Mo<sub>2</sub>W<sub>4</sub>VTa in P-4m2, W<sub>Mo</sub>[0] center, simulation box of 32 atoms
functional: r2SCAN
mean outward relaxation of the nearest neighbours around the defect: 0.001 angstrom
largest atomic shift in the host crystal: 0.007 angstrom

Sn<sub>4</sub>CuPd in Fmmm, Cd<sub>Cu</sub> center, site fraction 1/4
functional: r2SCAN
average DOS within approximately ±0.4 eV of the Fermi level: 0.384 states/eV per atom

ZnCu<sub>2</sub>SiS<sub>3</sub>Se in Cm
functional: SCAN+rVV10
electron effective mass m*: 0.20 m_0

GaIn<sub>4</sub>Te<sub>4</sub>Se in Imm2
functional: PBEsol
average DOS within approximately ±0.2 eV of the Fermi level: 0.471 states/eV per atom
G<sub>VRH</sub>: 16.14 GPa
E<sub>VRH</sub>: 43.68 GPa
Hill-averaged Poisson ratio: 0.353
longitudinal acoustic velocity (polycrystalline average): 3.240 km/s
isotropic aggregate V<sub>S</sub>: 1.544 km/s

PdK<sub>3</sub>H<sub>5</sub> in P4/mbm, Vac<sub>H</sub>[0] center (1-fold site), simulation box of 36 atoms
functional: r2SCAN
remark: doubtful
theoretical max. energy gap near E<sub>F</sub>: 1.029 eV

NiCo<sub>2</sub>TiSi<sub>5</sub> in P3m1, Vac<sub>Si</sub>[0] center (site 5 of 5), simulation box of 36 atoms
functional: PBEsol
average DOS within approximately ±0.4 eV of the Fermi level: 0.382 states/eV per atom

(001)-oriented Ag<sub>2</sub>Mg<sub>4</sub>Ca surface in P4<sub>2</sub>/mnm, t<sub>film</sub> = 11.3 Å
functional: r2SCAN
mean nearest-neighbour distance: 2.846 angstrom
z<sub>max</sub> − z<sub>min</sub> of the slab's atomic positions: 9.114 angstrom
shortest nearest-neighbor distance: 2.758 angstrom

(010)-oriented In<sub>2</sub>IrLa surface in Cmcm, t<sub>film</sub> = 10.2 Å
functional: rev-vdW-DF2
remark: doubtful: it includes the strain energy of another functional's geometry
E<sub>surf</sub>: 0.98 J/m^2